When the (11-20) surface of Zr4GeC2As (P-6m2) (6.7 Å film) is calculated with PET-OMat-S (machine-learned potential), the surface energy is 1.77 J/m².
When the (001) surface plane of zinc tungstate (P2$_{1}$/c) (thickness t = 7.7 Å) is calculated with SevenNet-0 (machine-learned potential), the surface energy is 0.87 J/m².
We ran r2SCAN+SOC on the (010) surface plane of Br1 Te2 Th1 Tl1 (P2$_{1}$/m) (thickness t = 8.9 Å) and found that its surface energy is 0.40 J/m².
When the (010) surface plane of Ni1 Sc3 Zn2 (Cmmm) (thickness t = 6.9 Å) is calculated with HSE (remark: doubtful: it includes the strain energy of another functional's geometry), the surface energy is 1.54 J/m².
When the (001) surface plane of Co8 Ir1 (I4/mmm) (thickness t = 7.0 Å) is calculated with GGA-PBEsol, the surface energy is 2.94 J/m².
When the (110) surface plane of Mo1 Ta1 (I4/mmm) (thickness t = 8.0 Å) is calculated with HSE (remark: doubtful: it includes the strain energy of another functional's geometry), the surface energy is 3.48 J/m².
When the (10$\bar{1}$1) surface plane of Al4 Cu2 Fe1 (R$\bar{3}$m) (thickness t = 10.5 Å) is calculated with rMS-RPBEl (remark: doubtful: it includes the strain energy of another functional's geometry), the surface energy is 1.59 J/m².
When the (11-20) surface of BaLa2Pt (R-3m) (6.3 Å film) is calculated with PET-MAD-S 1.6 (machine-learned potential), the surface energy is 0.73 J/m².